Simulation summary

Al(CH₃)BrCl/γ-TiAl(110) (Al-terminated) / detailed balance with unit sticking on rev-vdW-DF2 (remark: this method missed its lab check on binding energies) / log10(kd/s⁻¹) for desorption at 200 °C -0.6 / log10(kd/s⁻¹) for desorption at 300 °C 2.5 / log10(kd/s⁻¹) for desorption at 400 °C 4.6
cyclo[CH(SiI₃)CHCHCHCH] on Si-terminated PtSi(011) (axes b < a < c) / detailed balance with unit sticking on r2SCAN+rVV10//rev-vdW-DF2 (remark: the same calculation in rev-vdW-DF2 missed its lab check on binding energies) / log10(kd/s⁻¹) for desorption at 200 °C -8.3 / log10(kd/s⁻¹) for desorption at 300 °C -3.4 / log10(kd/s⁻¹) for desorption at 400 °C 0.0
Al(iPr2AMD)(CH₃)₂ adsorbed on CoAl(110) with mixed Al–Co termination, iPr-amd: N,N'-diisopropylacetamidinate / detailed balance with unit sticking on rev-vdW-DF2 (remark: this method missed its lab check on binding energies) / log10(kd/s⁻¹) for desorption at 200 °C 7.4 / log10(kd/s⁻¹) for desorption at 300 °C 9.9 / log10(kd/s⁻¹) for desorption at 400 °C 11.6
cyclo-[C(CH₂CH₃)(SiH₃)CHCHCHCH] on Si-terminated NiSi₂(111) / detailed balance with unit sticking on optB88-vdW//rev-vdW-DF2 (remark: the same calculation in rev-vdW-DF2 missed its lab check on binding energies) / log10(kd/s⁻¹) for desorption at 200 °C 8.8 / log10(kd/s⁻¹) for desorption at 300 °C 10.5 / log10(kd/s⁻¹) for desorption at 400 °C 11.6
CH₃CH(CH₃)NCCH₂ on Si-terminated CoSi₂(111) / detailed balance with unit sticking on r2SCAN+rVV10//rev-vdW-DF2 (remark: the same calculation in rev-vdW-DF2 missed its lab check on binding energies) / log10(kd/s⁻¹) for desorption at 200 °C -10.0 / log10(kd/s⁻¹) for desorption at 300 °C -4.9 / log10(kd/s⁻¹) for desorption at 400 °C -1.3
MoH2Cp2 adsorbed on Mo(321) / detailed balance with unit sticking on r2SCAN+rVV10//rev-vdW-DF2 (remark: the same calculation in rev-vdW-DF2 missed its lab check on binding energies) / log10(kd/s⁻¹) for desorption at 200 °C -37.7 / log10(kd/s⁻¹) for desorption at 300 °C -28.1 / log10(kd/s⁻¹) for desorption at 400 °C -21.4
AlClI₂ adsorbed on the Al/Ir termination of IrAl(110) / detailed balance with unit sticking on optB88-vdW//rev-vdW-DF2 (remark: the same calculation in rev-vdW-DF2 missed its lab check on binding energies) / log10(kd/s⁻¹) for desorption at 200 °C -15.2 / log10(kd/s⁻¹) for desorption at 300 °C -9.6 / log10(kd/s⁻¹) for desorption at 400 °C -5.6
N₂ on Si-terminated TaSi₂(101̄2) / detailed balance with unit sticking on optB88-vdW//rev-vdW-DF2 (remark: the same calculation in rev-vdW-DF2 missed its lab check on binding energies) / log10(kd/s⁻¹) for desorption at 200 °C 11.9 / log10(kd/s⁻¹) for desorption at 300 °C 12.5 / log10(kd/s⁻¹) for desorption at 400 °C 12.9
CH₃I/TiSi₂(021) adsorption system (C49 phase, Si outermost layer, axes ordered a < c < b) / detailed balance with unit sticking on r2SCAN+rVV10//rev-vdW-DF2 (remark: the same calculation in rev-vdW-DF2 missed its lab check on binding energies) / log10(kd/s⁻¹) for desorption at 200 °C 10.0 / log10(kd/s⁻¹) for desorption at 300 °C 10.9 / log10(kd/s⁻¹) for desorption at 400 °C 11.4
AlH₂(acac) adsorbate on Ru(0001), acac: acetylacetonate / detailed balance with unit sticking on r2SCAN+rVV10//rev-vdW-DF2 (remark: the same calculation in rev-vdW-DF2 missed its lab check on binding energies) / log10(kd/s⁻¹) for desorption at 200 °C -24.1 / log10(kd/s⁻¹) for desorption at 300 °C -16.8 / log10(kd/s⁻¹) for desorption at 400 °C -11.6
CH₂C(OH)CHCO/Rh(111) / detailed balance with unit sticking on RPBE//rev-vdW-DF2 (remark: the same calculation in rev-vdW-DF2 missed its lab check on binding energies) / log10(kd/s⁻¹) for desorption at 200 °C 6.1 / log10(kd/s⁻¹) for desorption at 300 °C 8.5 / log10(kd/s⁻¹) for desorption at 400 °C 10.1
NH₃ on Mo/N-terminated β-Mo₂N(001) / detailed balance with unit sticking on RPBE//rev-vdW-DF2 (remark: the same calculation in rev-vdW-DF2 missed its lab check on binding energies; the program warned about an electronic state) / log10(kd/s⁻¹) for desorption at 200 °C 8.5 / log10(kd/s⁻¹) for desorption at 300 °C 9.7 / log10(kd/s⁻¹) for desorption at 400 °C 10.4
HN(CH₃)₂ adsorbed on the Si/Ti termination of Ti₅Si₃(0001) / detailed balance with unit sticking on r2SCAN+rVV10//rev-vdW-DF2 (remark: the same calculation in rev-vdW-DF2 missed its lab check on binding energies; run without spin, with rev-vdW-DF2's change with spin added; the program warned about an electronic state) / log10(kd/s⁻¹) for desorption at 200 °C 1.7 / log10(kd/s⁻¹) for desorption at 300 °C 4.3 / log10(kd/s⁻¹) for desorption at 400 °C 6.1
CH3CH2CH3 adsorbed on Al-terminated Al3Ti(110) / detailed balance with unit sticking on optB88-vdW//rev-vdW-DF2 (remark: the same calculation in rev-vdW-DF2 missed its lab check on binding energies) / log10(kd/s⁻¹) for desorption at 200 °C 11.7 / log10(kd/s⁻¹) for desorption at 300 °C 12.2 / log10(kd/s⁻¹) for desorption at 400 °C 12.4
AlI3 adsorbed on Al-terminated Al3Ta(110) / detailed balance with unit sticking on optB88-vdW//rev-vdW-DF2 (remark: the same calculation in rev-vdW-DF2 missed its lab check on binding energies) / log10(kd/s⁻¹) for desorption at 200 °C -9.8 / log10(kd/s⁻¹) for desorption at 300 °C -5.1 / log10(kd/s⁻¹) for desorption at 400 °C -1.9
C(CHCH₃)CHCHCHCH ring adsorbed on Al/Ni-terminated NiAl(110) / detailed balance with unit sticking on rev-vdW-DF2 (remark: this method missed its lab check on binding energies) / log10(kd/s⁻¹) for desorption at 200 °C 4.6 / log10(kd/s⁻¹) for desorption at 300 °C 7.0 / log10(kd/s⁻¹) for desorption at 400 °C 8.7
CH₃ adsorbed on the N/Ti termination of TiN(100) / detailed balance with unit sticking on optB88-vdW//rev-vdW-DF2 (remark: the same calculation in rev-vdW-DF2 missed its lab check on binding energies) / log10(kd/s⁻¹) for desorption at 200 °C -3.5 / log10(kd/s⁻¹) for desorption at 300 °C -0.3 / log10(kd/s⁻¹) for desorption at 400 °C 2.0
CH₂NH/Co(0001) / detailed balance with unit sticking on rev-vdW-DF2 (remark: this method missed its lab check on binding energies) / log10(kd/s⁻¹) for desorption at 200 °C 1.7 / log10(kd/s⁻¹) for desorption at 300 °C 4.4 / log10(kd/s⁻¹) for desorption at 400 °C 6.3
PH3 adsorbed on Ir(111) / detailed balance with unit sticking on rev-vdW-DF2 (remark: this method missed its lab check on binding energies; some starts fell apart, so it may be short-lived) / log10(kd/s⁻¹) for desorption at 200 °C -3.6 / log10(kd/s⁻¹) for desorption at 300 °C -0.3 / log10(kd/s⁻¹) for desorption at 400 °C 1.9
CO₂ on Al-terminated θ-CuAl₂(001) / detailed balance with unit sticking on rev-vdW-DF2 (remark: this method missed its lab check on binding energies) / log10(kd/s⁻¹) for desorption at 200 °C 1.6 / log10(kd/s⁻¹) for desorption at 300 °C 4.2 / log10(kd/s⁻¹) for desorption at 400 °C 6.0
N₂ adsorbed on the nitrogen-terminated (101̄1) face of epsilon-phase TaN / detailed balance with unit sticking on r2SCAN+rVV10//rev-vdW-DF2 (remark: the same calculation in rev-vdW-DF2 missed its lab check on binding energies) / log10(kd/s⁻¹) for desorption at 200 °C -4.6 / log10(kd/s⁻¹) for desorption at 300 °C -0.9 / log10(kd/s⁻¹) for desorption at 400 °C 1.7
O2 adsorbed on Si-terminated HfSi(210) (axes b < c < a) / detailed balance with unit sticking on optB88-vdW//rev-vdW-DF2 (remark: the same calculation in rev-vdW-DF2 missed its lab check on binding energies; some starts fell apart, so it may be short-lived) / log10(kd/s⁻¹) for desorption at 200 °C -14.9 / log10(kd/s⁻¹) for desorption at 300 °C -9.5 / log10(kd/s⁻¹) for desorption at 400 °C -5.8
NbBr₃ on Si-terminated NbSi₂(101̄2) / detailed balance with unit sticking on optB88-vdW//rev-vdW-DF2 (remark: the same calculation in rev-vdW-DF2 missed its lab check on binding energies; the surface itself rearranges) / log10(kd/s⁻¹) for desorption at 200 °C -27.9 / log10(kd/s⁻¹) for desorption at 300 °C -19.8 / log10(kd/s⁻¹) for desorption at 400 °C -14.1
SiI4 adsorbed on Si-terminated Mo5Si3(110) / detailed balance with unit sticking on RPBE//rev-vdW-DF2 (remark: the same calculation in rev-vdW-DF2 missed its lab check on binding energies) / log10(kd/s⁻¹) for desorption at 200 °C 10.2 / log10(kd/s⁻¹) for desorption at 300 °C 11.4 / log10(kd/s⁻¹) for desorption at 400 °C 12.2
SiH₃Cl adsorbed on the Co/Si termination of CoSi(100) / detailed balance with unit sticking on optB88-vdW//rev-vdW-DF2 (remark: the same calculation in rev-vdW-DF2 missed its lab check on binding energies) / log10(kd/s⁻¹) for desorption at 200 °C 1.3 / log10(kd/s⁻¹) for desorption at 300 °C 3.9 / log10(kd/s⁻¹) for desorption at 400 °C 5.8
CH₃CH(CH₃)NCH₂ adsorbed on the Ni/Si termination of NiSi(111) / detailed balance with unit sticking on r2SCAN+rVV10//rev-vdW-DF2 (remark: the same calculation in rev-vdW-DF2 missed its lab check on binding energies) / log10(kd/s⁻¹) for desorption at 200 °C -10.6 / log10(kd/s⁻¹) for desorption at 300 °C -5.5 / log10(kd/s⁻¹) for desorption at 400 °C -2.0
cyclo[CH(SiCl₃)CHCHCHCH] adsorbate on tetragonal MoSi₂(112) with Si termination / detailed balance with unit sticking on rev-vdW-DF2 (remark: this method missed its lab check on binding energies) / log10(kd/s⁻¹) for desorption at 200 °C -0.5 / log10(kd/s⁻¹) for desorption at 300 °C 2.9 / log10(kd/s⁻¹) for desorption at 400 °C 5.3
Al(acac)(CH3)2 adsorbed on Al-terminated RuAl(100), acac: acetylacetonate / detailed balance with unit sticking on optB88-vdW//rev-vdW-DF2 (remark: the same calculation in rev-vdW-DF2 missed its lab check on binding energies) / log10(kd/s⁻¹) for desorption at 200 °C -9.4 / log10(kd/s⁻¹) for desorption at 300 °C -4.2 / log10(kd/s⁻¹) for desorption at 400 °C -0.6
CH₃C(CH₂)CH₃ on Si-terminated Mo₃Si(110) / detailed balance with unit sticking on optB88-vdW//rev-vdW-DF2 (remark: the same calculation in rev-vdW-DF2 missed its lab check on binding energies) / log10(kd/s⁻¹) for desorption at 200 °C 9.9 / log10(kd/s⁻¹) for desorption at 300 °C 10.9 / log10(kd/s⁻¹) for desorption at 400 °C 11.6
SiI(CH₃)₃/Cu(111) / detailed balance with unit sticking on optB88-vdW//rev-vdW-DF2 (remark: the same calculation in rev-vdW-DF2 missed its lab check on binding energies) / log10(kd/s⁻¹) for desorption at 200 °C 8.4 / log10(kd/s⁻¹) for desorption at 300 °C 9.7 / log10(kd/s⁻¹) for desorption at 400 °C 10.6
AlH₂Cl adsorbed on the Al/Sc termination of Al₃Sc(111) / detailed balance with unit sticking on RPBE//rev-vdW-DF2 (remark: the same calculation in rev-vdW-DF2 missed its lab check on binding energies; some starts fell apart, so it may be short-lived) / log10(kd/s⁻¹) for desorption at 200 °C 4.5 / log10(kd/s⁻¹) for desorption at 300 °C 6.6 / log10(kd/s⁻¹) for desorption at 400 °C 8.0
CH2CHOH adsorbed on W(110) / detailed balance with unit sticking on optB88-vdW//rev-vdW-DF2 (remark: the same calculation in rev-vdW-DF2 missed its lab check on binding energies) / log10(kd/s⁻¹) for desorption at 200 °C -1.8 / log10(kd/s⁻¹) for desorption at 300 °C 1.7 / log10(kd/s⁻¹) for desorption at 400 °C 4.1